First-principles data

At the DFT-r2SCAN level, tetragonal SnGa4Pd3Sr2 in P-4m2 shows a lightness (L*) of 83, a color coordinate a* of -4, a b* value of 9 and a CIELAB chroma C* of 10. At the DFT-r2SCAN level, YAu4Sb in F-43m shows a lightness (L*) of 83, a color coordinate a* of -2, a b* value of 4 and a CIELAB chroma C* of 4. At the DFT-r2SCAN level, monoclinic Pt2Mg8Ge in C2/m shows a lightness (L*) of 84, a color coordinate a* of 0.00, a b* value of 0.00 and a CIELAB chroma C* of 0.00. According to DFT-r2SCAN, hexagonal Ga2CaSrSi2 in P6_3/mmc has a lightness (L*) of 69, a color coordinate a* of -7, a b* value of -6 and a CIELAB chroma C* of 9. At the DFT-r2SCAN level, LaIrAuSn2 in P4/nmm shows a lightness (L*) of 74, a color coordinate a* of 0.00, a b* value of 5 and a CIELAB chroma C* of 5. According to DFT-r2SCAN, trigonal RhNi2Mg3 in P-3m1 has a lightness (L*) of 81, a color coordinate a* of 3, a b* value of 10 and a CIELAB chroma C* of 11. At the DFT-r2SCAN level, trigonal Ti8C3Sb2N3 in P-3m1 shows a lightness (L*) of 79, a color coordinate a* of 3, a b* value of 10 and a CIELAB chroma C* of 11. According to DFT-r2SCAN, cubic AuPtSc2 in Fm-3m has a lightness (L*) of 68, a color coordinate a* of 14, a b* value of 28 and a CIELAB chroma C* of 31. At the DFT-r2SCAN level, hexagonal InRhMg2 in P6_3/mmc shows a lightness (L*) of 79, a color coordinate a* of -7, a b* value of 8 and a CIELAB chroma C* of 11. According to r2SCAN+rVV10, monoclinic La4SiAsSe2 in P2/m has a lightness (L*) of 59, a color coordinate a* of 1, a b* value of -6 and a CIELAB chroma C* of 6. According to DFT-r2SCAN, tetragonal AuPtLaSi2 in P4/nmm has a lightness (L*) of 73, a color coordinate a* of 0.00, a b* value of 1 and a CIELAB chroma C* of 1. According to DFT-r2SCAN, tetragonal InRhTiMg in P4mm has a lightness (L*) of 77, a color coordinate a* of 1, a b* value of -3 and a CIELAB chroma C* of 3. At the DFT-r2SCAN level, ZrCuGa2 in P4/mmm shows a lightness (L*) of 75, a color coordinate a* of -3, a b* value of -3 and a CIELAB chroma C* of 5. At the DFT-r2SCAN level, rhombohedral Co4TaTi3 in R-3m shows a lightness (L*) of 75, a color coordinate a* of 1, a b* value of -3 and a CIELAB chroma C* of 4. At the DFT-r2SCAN level, tetragonal CuZrHfSc in P4mm shows a lightness (L*) of 77, a color coordinate a* of 4, a b* value of -1 and a CIELAB chroma C* of 4. According to DFT-r2SCAN, tetragonal Co3WTi4 in P4/mmm has a lightness (L*) of 77, a color coordinate a* of 0.00, a b* value of -3 and a CIELAB chroma C* of 3.